{"compound": "AgAu₇Ga₂", "space_group": "I4/mmm", "method": "r2SCAN meta-GGA", "bare Drude plasma energy [eV]": 7.51, "unscreened plasma energy (minimum over polarisation directions) [eV]": 7.42, "plasmonic FOM (−Re ε/Im ε) at 633 nm": 3.7, "solar absorptance of an opaque sample [%]": 16, "fraction of daylight transmitted by a 10-nm-thick film [%]": 44, "hyperbolic window width [eV]": 0.00}
{"compound": "Cs4PuO5", "space_group": "I4", "method": "r2SCAN+rVV10", "atomic volume [Å³/atom]": 23.4}
{"compound": "SrGa₃Ge", "space_group": "I4mm", "method": "r2SCAN meta-GGA", "Sr 4d partial density of states at the Fermi level per eV per Sr atom": 0.15, "Ga 4s partial density of states at the Fermi level per eV per Ga atom": 0.069, "Ga 4p partial density of states at the Fermi level per eV per Ga atom": 0.18, "Ge 4s partial density of states at the Fermi level per eV per Ge atom": 0.044, "Ge 4p partial density of states at the Fermi level per eV per Ge atom": 0.13}
{"compound": "GaSiPS", "space_group": "P3m1", "method": "r2SCAN+rVV10", "mean Bader charge on gallium atoms [e]": 0.93, "mean Bader charge on silicon atoms [e]": 1.43, "mean Bader charge on phosphorus atoms [e]": -1.48, "mean Bader charge on sulfur atoms [e]": -0.88}
{"compound": "Ca₈Zn₃CoSi₈O₂₈", "space_group": "P4̄", "method": "r2SCAN+U", "electron effective mass [m₀]": 0.49}
{"compound": "GdZnAsO", "space_group": "P4/nmm", "method": "r2SCAN meta-GGA", "hydrostatic pressure coefficient of the energy gap [meV/GPa]": -0.6, "calculated change in band gap per unit volumetric strain [eV]": 0.05, "calculated hydrostatic deformation potential of the lowest direct gap (dE/d ln V) [eV]": 0.05, "slope of ln(magnetic moment) vs. ln(volume)": 0.01, "modulus of hydrostatic compression [GPa]": 79.2}
{"compound": "C8H6O2N2S4", "space_group": "P-1", "method": "r2SCAN+rVV10", "electron effective mass for density of states calculations [m₀]": 2.6, "Nc at room temperature [per cm³]": 1.1e+20, "spacing of the two lowest CBs [eV]": 1.74, "effective hole mass [m₀]": 0.85, "valence band DOS mass [m₀]": 1.6, "effective DOS Nv (T = 300 K) [per cm³]": 5.2e+19}
{"compound": "Rh₂PdSb", "space_group": "I4/mmm", "method": "r2SCAN meta-GGA", "resistivity–mean free path product along the worst axis [×10⁻¹⁶ Ω m²]": 10.9}
{"compound": "SrY₂Mg₃", "space_group": "P4/mmm", "method": "r2SCAN meta-GGA", "remark": "metallic, and in good metals electrons carry most of the heat", "bulk-to-shear modulus ratio": 1.64, "P-wave velocity VP [km/s]": 4.48, "transverse acoustic velocity [km/s]": 2.60, "Debye sound velocity vD [km/s]": 2.88, "Debye temperature [K]": 275, "minimum lattice thermal conductivity [W/m-K]": 0.55}
{"compound": "CuAuZn2", "space_group": "Pmmn", "method": "r2SCAN meta-GGA", "reflectivity (450 nm) [%]": 43, "reflectivity (550 nm) [%]": 79, "reflectivity (633 nm) [%]": 84, "reflectivity (650 nm) [%]": 85}
{"compound": "Ca₅Cu₂Sn", "space_group": "I4/mcm", "method": "r2SCAN meta-GGA", "volume-specific absorption cross-section σ_abs/V of a small sphere in H₂O (400–700 nm) [μm²/μm³]": 31, "volume-specific absorption cross-section σ_abs/V of a small sphere in H₂O (700–1350 nm) [μm²/μm³]": 8.2}
{"compound": "LaFeSiN", "space_group": "P4/nmm", "method": "r2SCAN meta-GGA", "local magnetic moment on Fe [Bohr magnetons]": 2.17, "local magnetic moment on Si [Bohr magnetons]": -0.04}
{"compound": "LiSr₂InBr₆", "space_group": "R3", "method": "r2SCAN+rVV10", "formation energy relative to the convex hull [meV atom⁻¹]": 81, "cohesive energy [eV atom⁻¹]": 3.58, "ρ_calc [g/cc]": 3.81}
{"compound": "Ba₈Zn₂Ga", "space_group": "C2/m", "method": "r2SCAN meta-GGA", "stiffness matrix element C46 [GPa]": 1.2}
{"compound": "CuAuTe", "space_group": "C2/m", "method": "r2SCAN+rVV10", "formation energy per atom [eV atom⁻¹]": 0.02}
{"compound": "LiTlF₄", "space_group": "I4₁/a", "method": "r2SCAN meta-GGA", "bulk modulus [GPa]": 87}